Computed values

When an O atom (bonded to 2 In and 2 Zn; 3.56 Å from the defect) at interstitial H (charge -1; as a hydroxyl; nearest metals Ga at 2.5 Å, In at 2.6 Å, In at 2.8 Å, In at 2.8 Å and In at 3.1 Å) in amorphous InGaZnO4 of low density (5.24 g/cm³) is calculated with LAK on r2SCAN geometries (remark: such values missed their lab check; a learned potential made the glass; metals trap two of the electrons, and in HSE06 such forms are almost never as stable as charge +1), the C_Q(¹⁷O) is 1.73 MHz.